First-principles data

crystal  symmetry  theory  result
Sc3Ir5Si2 (scandium iridium silicide)  #127  r²SCAN  ΔHf -1.05 eV/atom
Fr2SrTa2O7 (francium strontium tantalum oxide)  #139  r²SCAN  E_hull 0.0 meV atom⁻¹; crystallographic density Dx 8.17 g/cm3; E_form (SOC) -2.920 eV/atom
LiDyS2  R-3m  r²SCAN  shear modulus of elasticity 31.5 GPa; modulus of elasticity in tension 78.7 GPa; Poisson ratio 0.25; crystallographic density Dx 4.76 g/cm3; bulk modulus under hydrostatic loading 50.5 GPa; universal elastic anisotropy (AU) 0.86
Ca3GaP3 (calcium gallium phosphide)  #62  HSE06  calculated minimum vertical gap between the valence and conduction bands 1.29 eV; calculated Eg (with SOC) 1.28 eV